{"compound": "gas-phase DI process e⁻ + AlCl2(OH2) → 2e⁻ + AlCl2⁺ + H2O", "method": "ωB97M-V//ωB97X-D3(BJ)", "remark": "not checked against measurements", "thermochemical threshold Eth(0 K) [eV]": 8.53}
{"compound": "gas-phase electron-impact dissociative ionization SbH2(SiH3) + e⁻ → SbH(SiH3)⁺ (rearranged) + H + 2e⁻", "method": "CCSD(T)//ωB97X-D3(BJ)", "remark": "not checked against measurements", "thermochemical threshold Eth(0 K) [eV]": 10.89}
{"compound": "dissociative electron attachment to gas-phase ReH2 yielding ReH⁻ + H", "method": "r2SCAN-D4//ωB97X-D3(BJ)", "remark": "not checked against measurements; a ground state's spin is unsure", "thermochemical threshold Eth(0 K) [eV]": 2.00}
{"compound": "the gas-phase dissociative electron attachment e⁻ + SnMeCl2 → SnMeCl⁻ + Cl", "method": "r2SCAN-D4//ωB97X-D3(BJ)", "remark": "not checked against measurements", "thermochemical threshold Eth(0 K) [eV]": 1.43}